We ran r2SCAN+U on orthorhombic MnRh<sub>2</sub>IrO<sub>8</sub> (space group Cmmm) and found that its shortest Mn–O bond length is 1.90 Å, its shortest Ir–O bond length is 1.91 Å and its shortest Rh–O bond length is 1.97 Å.

When cubic Fr<sub>2</sub>NpBr<sub>6</sub> (space group Fm-3m) is calculated with r2SCAN+U, the shortest Np–Br bond length is 2.77 Å and the shortest Fr–Br bond length is 4.00 Å.

When monoclinic Tl<sub>2</sub>CaOsO<sub>6</sub> (space group C2/m) is calculated with r2SCAN meta-GGA, the shortest Os–O bond length is 1.85 Å, the shortest Ca–O bond length is 2.33 Å and the shortest Tl–O bond length is 2.79 Å.

We ran r2SCAN+rVV10 on RbHoTe2 (space group R-3m) and found that its shortest Ho–Te bond length is 3.08 Å and its shortest Rb–Te bond length is 3.60 Å.

When tetragonal Hf<sub>3</sub>TaMn<sub>4</sub> (space group P4/mmm) is calculated with r2SCAN meta-GGA, the shortest Ta–Mn bond length is 2.66 Å and the shortest Hf–Mn bond length is 2.70 Å.

We ran r2SCAN meta-GGA on Sr8Al (space group I4/mmm) and found that its nearest-neighbour Sr–Sr distance is 3.76 Å and its shortest Sr–Al bond length is 3.89 Å.

When orthorhombic dipotassium selenide (K<sub>2</sub>Se) (space group Pnma) is calculated with r2SCAN+rVV10, the shortest K–Se bond length is 3.18 Å.

When tetragonal ScMg<sub>6</sub>Zr (space group P4/mmm) is calculated with r2SCAN meta-GGA, the nearest-neighbour Mg–Mg distance is 3.15 Å, the shortest Mg–Zr bond length is 3.15 Å and the shortest Sc–Mg bond length is 3.17 Å.

When cubic Fr<sub>2</sub>RbTlCl<sub>6</sub> (space group Fm-3m) is calculated with r2SCAN+rVV10, the shortest Tl–Cl bond length is 2.58 Å, the shortest Rb–Cl bond length is 3.03 Å and the shortest Fr–Cl bond length is 3.98 Å.

We ran r2SCAN meta-GGA on tetragonal CuZn<sub>3</sub>Al<sub>12</sub> (space group P4/mmm) and found that its nearest-neighbour Al–Al distance is 2.74 Å, its shortest Cu–Al bond length is 2.74 Å and its shortest Zn–Al bond length is 2.80 Å.

We ran r2SCAN meta-GGA on orthorhombic Cu<sub>2</sub>Zn (space group Cmcm) and found that its shortest Cu–Zn bond length is 2.54 Å.

We ran r2SCAN meta-GGA on monoclinic MnZnSb (space group P2<sub>1</sub>/m) and found that its shortest Mn–Zn bond length is 2.68 Å and its shortest Zn–Sb bond length is 2.71 Å.